First-principles data

an optimally tuned hybrid with spin-orbit coupling run on Ag2GaBO4 (I-4) finished: theoretical band-gap energy = 3.43 eV
phonons alone in PBEsol, with the spins held in order, at 300 K run on Fe13Co3 (P4/mmm) finished: electron mean free path due to electron-phonon scattering at room temperature = 15.4 nm, phonon-limited electrical resistivity at room temperature = 7.07 micro-ohm cm
r2SCAN run on CaLaGe₂ (Amm2) finished: shear modulus μ = 40 GPa, Young modulus = 98 GPa
r2SCAN+rVV10 run on (130) Rb₂MgTe₂ surface (Ibam) finished: surface formation energy = 0.27 J/m²
HSE06 run on SrGaAsO (P6₃mc) finished: formation energy from the elements = -1.70 eV per atom
r2SCAN+D4 run on Sc4SbTe3 (I4/mmm) finished: incompressibility = 69 GPa
r2SCAN run on Mg₂Ni₄C (I4₁/amd) finished: incompressibility = 143 GPa
r2SCAN+rVV10 run on SmSnBi (Cmcm) finished: average volume per atom = 28.6 Å³ per atom
r2SCAN with independent particles and HSE06's gap, at 589 nm run on YTa7O19 (P-6c2) finished: Δn at 589 nm (for hν < direct Eg) = 0.070, real part of the refractive index at 589 nm (provided the direct gap exceeds the photon energy) = 2.20
rev-vdW-DF2 run on Cu2ZrTe3 (C2/m) finished: average volume per atom = 24.9 Å³ per atom
r2SCAN+rVV10 run on monoclinic Li₂MnO₃ finished: incompressibility = 131 GPa
r2SCAN0 run on CaFe2O4-type calcium gallate finished: formation energy from the elements = -2.49 eV per atom